amorphous InGaZnO4 of low density (5.24 g/cm³), H atom (neighbours Zn at 1.60 Å (which has 3 O); nearest O at 2.71 and 2.73 Å) at interstitial H (charge -1; as H on metal; nearest metals Zn at 1.6 Å, Zn at 2.6 Å, Ga at 2.7 Å, Zn at 3.1 Å and In at 3.1 Å) / DFT-r2SCAN (remark: such values missed their lab check, which had only other elements; a learned potential made the glass; usually not the lowest form at this charge) / quadrupole coupling C_Q of ²H: 0.056 MHz / field-gradient asymmetry η: 0.04
Ga2O3 in the amorphous phase, H atom (neighbours Ga at 1.52 Å (which has 3 O); nearest O at 2.41 and 2.46 Å) at interstitial H (charge -1; as H on metal; nearest metals Ga at 1.5 Å, Ga at 2.3 Å, Ga at 3.0 Å, Ga at 3.4 Å and Ga at 3.5 Å) / LAK on r2SCAN geometries (remark: such values missed their lab check, which had only other elements; a learned potential made the glass; usually not the lowest form at this charge; includes a lasting rearrangement of the glass) / quadrupole coupling C_Q of ²H: 0.099 MHz / field-gradient asymmetry η: 0.05
a-In–Ga–Zn–O with cation ratio In:Ga:Zn = 10:1:1, H atom (neighbours In at 1.92 Å (which has 5 O), In at 2.15 Å (4 O); nearest O at 2.70 and 2.76 Å) at an O vacancy holding one H (charge +1; as H on metal; the missing O was bonded to 2 In, 1 Ga and 1 Zn; nearest metals In at 2.1 Å, Zn at 2.2 Å, In at 2.2 Å, Ga at 2.4 Å and In at 3.6 Å) / LAK on r2SCAN geometries (remark: such values missed their lab check, which had only other elements; a learned potential made the glass) / quadrupole coupling C_Q of ²H: 0.030 MHz / field-gradient asymmetry η: 0.67
a-In–Ga–Zn–O with cation ratio In:Ga:Zn = 1:2:1, H atom (of a hydroxyl; nearest O at 0.964 and 2.61 Å; its O has Zn at 1.92 Å (which has 4 O), Zn at 1.99 Å (5 O)) at interstitial H (charge +1; as a hydroxyl; nearest metals Zn at 2.4 Å, Zn at 2.5 Å, Zn at 2.7 Å, Ga at 3.1 Å and Ga at 3.1 Å) / DFT-r2SCAN (remark: such values missed their lab check, which had only other elements; a learned potential made the glass) / quadrupole coupling C_Q of ²H: 0.310 MHz / field-gradient asymmetry η: 0.07